Calculated properties

Task: estimate the DFT (r2SCAN) result for InPaO₄ [No. 91].
Answer: magnetic moment 0.00 Bohr magnetons per atom